Simulation summary

Calculations on a substitutional Ge impurity at the S site (Ge<sub>S</sub>) (site 1 of 3) in monoclinic Ga<sub>2</sub>S<sub>3</sub> (1 out of 24) with HSE06 (remark: doubtful) yield a calculated largest energy gap near the Fermi level of 1.481 eV. Experimentally, undoped Ga2S3 (Cc) has a band gap of 2.8 eV. Calculations on a substitutional Si impurity at the C site (Si<sub>C</sub>) (site 1 of 2) in rhombohedral Ti<sub>5</sub>C<sub>3</sub>P<sub>2</sub> (R-3m) (1 out of 12) with r2SCAN yield a unit-cell parameter a of 3.212 angstrom, a cell parameter along the c axis of 41.69 angstrom, a ⟨d⟩ from the doped site to its 6 NNs of 2.347 angstrom and a ΔV<sub>atom</sub>/V<sub>atom</sub> of 2.689 %. Calculations on triclinic ZrIn<sub>2</sub>Tl<sub>2</sub>Te<sub>4</sub> (P-1) with SOGGA11 (remark: doubtful: it includes the strain energy of another functional's geometry) yield an excess enthalpy over a mechanical mixture of C2/m Tl<sub>4</sub>ZrTe<sub>4</sub> and C2/m In<sub>4</sub>ZrTe<sub>4</sub> of 8.879 meV atom⁻¹. With BEEF-vdW, we obtain for a neutral Pt vacancy (next to 3 Ge, 4 Pt and 2 Si) in Pt6Ge3Si (C2/m) (30-atom cell, from the pure elements) (remark: doubtful: it includes the strain energy of another functional's geometry) a defect formation enthalpy ΔH<sub>f</sub> of 0.63 eV. With LAK, we obtain for a sheet of trigonal SbTeBr (P3m1) (2 monolayers) a m<sub>h</sub>* (harmonic average over directions) of 0.837 m0. Calculations on the (010) face of orthorhombic IrAsTe (Pca2<sub>1</sub>) (18.5-Å-thick slab) with PBEsol yield a surface formation energy of 1.05 J/m^2. With HSE06, we obtain for a substitutional Re impurity at the Cu site (Re<sub>Cu</sub>) in tetragonal Cu<sub>2</sub>BaO<sub>2</sub> (I4<sub>1</sub>/amd) (1 out of 12) (remark: doubtful: the cell isn't fully relaxed) a calculated largest energy gap near the Fermi level of 1.201 eV and a calculated HOMO-LUMO energy gap ΔE<sub>HL</sub> of 1.201 eV. Calculations on tetragonal InAgS<sub>2</sub> with WC yield a polycrystalline shear modulus in the Voigt-Reuss-Hill approximation of 14.26 GPa, an E<sub>VRH</sub> of 39.88 GPa, a C11 of 76.28 GPa, a C12 of 61.22 GPa, a C13 of 59.76 GPa and a C33 of 75.62 GPa. Calculations on the (110) face of monoclinic GaAuCa (C2/m) (7.8-Å-thick slab) with r2SCAN yield a mean density of states in a window of roughly ±0.2 eV centred on E<sub>F</sub> of 0.665 states/eV per atom. With r2SCAN, we obtain for a neutral Sc-on-Zn antisite (Sc<sub>Zn</sub>) in tetragonal ZnPd<sub>4</sub>Sc<sub>5</sub> (P4/mmm) (40 atoms/cell) a mean density of states in a window of roughly ±0.4 eV centred on E<sub>F</sub> of 0.787 states/eV per atom. With AM05, we obtain for cubic Al<sub>3</sub>Co<sub>2</sub>Si (Fd-3m) a mean density of states in a window of roughly ±0.4 eV centred on E<sub>F</sub> of 0.343 states/eV per atom. Calculations on hexagonal BiSrNa (P-62m) with PET-OMAD-S (machine-learned potential) yield an enthalpy of formation of -0.76 eV/atom.